First-principles data

B46C13 (P1) by r²SCAN -> Young's modulus 520 GPa
trigonal Al4Cr4V3Nb (P-3m1) by r²SCAN -> Young's modulus 208 GPa